Compound  Space group  Case  Theory  Remark  Isotropic ¹⁷O hyperfine coupling a [MHz]  Axial ¹⁷O hyperfine coupling b (A∥ = a + 2b) [MHz]  Quadrupole coupling eQVzz/h of ¹⁷O [MHz]  Net spin on the atom (in its Voronoi cell) [electrons]
HfO2  Pca21  interstitial O, charge -1, spin 1/2, about C1 symmetry, nucleus: O with 3 Hf at 2.03 to 2.18 Å, 2.37 Å from the atom with the most spin  PBEsol on HSE06 geometries  this charge is never the stable one; the electron may be partly the host's own  -2.96  -3.73  0.97  0.022
low quartz (silicon(IV) oxide)  -  Si-site Mg paired with O-site N, charge -1, spin 1, about C1 symmetry, nucleus: O with 1 Si at 1.56 Å and 1 Mg at 1.86 Å, 2.85 Å from the atom with the most spin  DD-PBE0 on HSE06 geometries  -  -7.68  -2.53  -2.59  0.027
α-Al2O3  R-3c  N on O's site next to a vacancy of O, charge 0, spin 1/2, about C1 symmetry, nucleus: O with 4 Al at 1.88 to 2.00 Å, 1.94 Å from the atom with the most spin  PBEsol on HSE06 geometries  -  -28.4  -4.24  2.77  0.031